Relaxed structures from a DFT study of Ga on Zr's site next to Hf on Zr's site in ZrO2 (P21/c)

They can include metastable forms, forms that only their symmetry keeps from distorting, and reference structures, such as a clean host or a free molecule. Many lattices were held, and may come from another functional. Learned potentials proposed many of the starting structures, and made any amorphous part.

A supercell with the defect (1 Ga, 1 Hf, 96 O and 46 Zr atoms, charge -1), relaxed in r2SCAN:
144
Lattice="-4.2917 -10.4497 -5.2508 4.2917 -10.4497 5.2508 -11.1685 5.2249 5.2802" pbc="T T T"
Zr -3.398 -10.277 -3.754
O -4.958 -9.11 -2.755
O -4.477 -6.564 -2.498
O -4.503 -11.774 -2.446
O -2.614 -14.78 -1.822
O -2.62 -9.564 -1.824
O -7.774 -9.543 -1.816
O -2.606 -4.323 -1.835
Zr -6.066 -10.669 -1.496
Zr -6.034 -5.428 -1.508
Zr -3.818 -13.284 -1.091
Zr -8.965 -8.05 -1.086
Zr -3.809 -8.067 -1.11
O -2.101 -17.4 -0.795
O -7.268 -12.161 -0.769
O -2.094 -12.176 -0.793
O -12.4 -6.946 -0.776
O -7.246 -6.932 -0.783
O -2.098 -6.944 -0.802
O -0.256 -19.796 -0.192
O -5.39 -14.403 -0.106
O -0.234 -14.421 -0.119
O -10.528 -9.18 -0.103
O -5.387 -9.172 -0.111
O -0.24 -9.185 -0.117
O -10.545 -3.961 -0.098
O -0.237 -3.983 -0.116
O -5.361 -3.93 -0.12
O -10.061 -6.498 0.138
O -4.91 -6.483 0.133
O -4.926 -11.723 0.154
O -3.044 -13.96 0.81
O -8.196 -8.731 0.818
O -3.053 -8.731 0.805
O -13.394 -3.515 0.818
O -8.198 -3.51 0.813
O -3.023 -3.487 0.776
Zr -1.341 -18.095 1.1
Zr -6.501 -12.852 1.128
Zr -1.326 -12.841 1.112
Zr -11.643 -7.628 1.122
Zr -6.482 -7.61 1.12
Zr -1.334 -7.617 1.106
Zr -11.668 -2.4 1.113
Zr -6.48 -2.39 1.109
Zr -1.302 -2.35 1.102
Zr -4.238 -15.461 1.533
Zr 0.899 -15.464 1.521
Zr -9.404 -10.235 1.543
Zr -4.253 -10.229 1.539
Hf 0.895 -10.221 1.52
Zr -9.405 -5.007 1.542
Zr -4.234 -4.978 1.516
Zr 0.908 -4.999 1.517
Zr -4.248 0.22 1.534
O -2.518 -16.581 1.835
O -7.687 -11.345 1.849
O -2.534 -11.349 1.837
O -7.684 -6.117 1.844
O -2.529 -6.109 1.826
O -7.687 -0.888 1.832
O -12.806 -6.114 1.859
O -2.541 -0.893 1.857
O -5.813 -14.338 2.522
O -0.65 -14.318 2.51
O -10.97 -9.11 2.532
O -5.822 -9.106 2.524
O -0.67 -9.111 2.498
O -10.978 -3.88 2.528
O -5.817 -3.881 2.512
O -0.653 -3.874 2.516
O -5.82 1.349 2.517
O -0.18 -11.766 2.74
O -0.199 -6.571 2.749
O -5.345 -17.013 2.756
O -10.499 -11.787 2.772
O -5.353 -11.793 2.773
O -10.483 -6.568 2.775
O -5.346 -6.56 2.77
O -10.509 -1.334 2.765
O -5.353 -1.339 2.756
O -8.622 -14.769 3.436
O -3.472 -14.78 3.437
O -3.481 -9.55 3.436
O 1.662 -9.547 3.394
O -8.634 -4.33 3.438
O -3.47 -4.309 3.418
O -8.643 0.911 3.437
O -8.636 -9.556 3.451
Zr -6.923 -15.903 3.745
Zr -1.763 -10.665 3.737
Zr -1.762 -5.441 3.734
Zr -6.94 -0.205 3.74
Zr -12.071 -10.681 3.755
Zr -6.933 -10.683 3.765
Zr -12.071 -5.446 3.756
Zr -6.923 -5.449 3.752
Zr -12.065 -0.219 3.76
Zr 0.564 -13.223 4.147
Zr 0.488 -8.075 4.139
Zr -9.882 -13.339 4.163
Zr -4.68 -13.284 4.166
Zr -9.829 -8.057 4.176
Zr -4.693 -8.06 4.173
Zr -9.837 -2.832 4.169
Zr -4.687 -2.832 4.167
Zr -9.879 2.447 4.187
O 2.29 -12.094 4.446
O -8.135 -12.184 4.47
O -2.963 -12.164 4.462
O -8.112 -6.948 4.476
O -2.973 -6.93 4.464
O -8.123 -1.716 4.46
O -1.104 -9.175 5.134
O -6.256 -3.962 5.141
O -6.256 -9.189 5.16
O -10.94 -11.763 5.402
O -5.788 -11.732 5.396
O -0.615 -11.71 5.372
O -10.926 -6.491 5.406
O -5.788 -6.508 5.428
O -0.627 -6.49 5.38
O -10.928 -1.283 5.4
O -5.786 -1.272 5.39
O -10.781 3.789 5.579
O -9.078 -8.725 6.085
O -3.907 -8.736 6.057
O 1.23 -8.73 6.053
O -9.08 -3.507 6.059
O -3.922 -3.52 6.065
O -9.023 1.669 6.065
Zr -7.384 -7.582 6.425
Zr -2.199 -7.612 6.363
Zr -7.362 -2.397 6.377
Zr -5.118 -10.218 6.8
Zr -5.151 -5.011 6.824
O -8.552 -11.343 7.098
O -8.578 -6.088 7.084
O -3.417 -6.138 7.108
O -8.556 -0.91 7.115
O -6.686 -9.077 7.788
O -6.701 -3.856 7.759
O -6.298 -6.485 8.107
Ga -7.907 -5.371 8.882
